* near-interface V_O, amorphous SiO2 on 1L MoS2, 3.2 Å into the amorphous SiO2 from interface 1, total charge 0, reaction: Si-Si + H2O → Si-OH + H-Si: HSE06+D3(BJ) (remark: one path at one site in one model; an end point may not be fully relaxed; may include a change elsewhere in the stack; not checked against measurements) transition-state energy, E_TS, with the bare neutral site and H2O in the gas phase as the energy zero 0.58 eV, FS energy referenced to the separated reactants, neutral site and gas-phase H2O -1.85 eV